Calculated properties

When TaW3S4Se4 (Imm2) is calculated with r2SCAN+D3(BJ), the DOS within ~0.4 eV of EF is 0.264 states/eV per atom.
When Mn4Co3Ni (Amm2) is calculated with HSE12s, the calculated electronic band gap is 0.00 eV.
When Hf5ZrO2 (C2) is calculated with optB88-vdW, the DOS within ~0.2 eV of EF is 0.343 states/eV per atom.
We ran GAM on NaPrRuH6 (P42/mmc) and found that its magnetic moment is 0.22 Bohr magnetons per atom.
In experiments on CO2 (solid, Pa-3) at ambient pressure, the refractive index is 1.41 (at 589 nm). We ran rVV10 on CO2 (carbon dioxide) (R-3c) (at 1 GPa) and found that its E_onset (α = 10 μm⁻¹) is 7.395 eV, its reflectivity R(λ = 589 nm) is 6.067 %, its index of refraction n for 589 nm light is 1.654, its optical extinction coefficient at a wavelength of 589 nm is 0.000, its index of refraction n for 193 nm light is 2.065 and its optical extinction coefficient at a wavelength of 193 nm is 0.000.
We ran SevenNet-0 (machine-learned potential) on Ba2SrY3Ag3Ga3 (Imm2) and found that its formation energy from the elements is -0.29 eV/atom.
When TaHf6 (I4/mmm) is calculated with r²SCAN (remark: doubtful), the DOS within ~0.2 eV of EF is 1.402 states/eV per atom.
We ran SCAN+rVV10 on CePtPO (P4/nmm) and found that its volume is 15.9 Å³/atom.
When Na4SO5 (I4) is calculated with GGA-PBEsol, the εs is 7.5.
When Mg6SnO8 (Fm-3m) (+1.5% biaxial strain in the (001) plane, other dimensions held) is calculated with GGA-PBEsol (remark: doubtful), the mh* (harmonic average over directions) is 1.576 m₀.
We ran HSEsol on NiAs-type vanadium monosulfide and found that its DOS within ~0.2 eV of EF is 0.581 states/eV per atom and its average Fermi velocity is 5.441 10⁵ m/s.
We ran GGA-PBEsol on Ga2Al3NP4 (R3m) and found that its volume is 18.2 Å³/atom.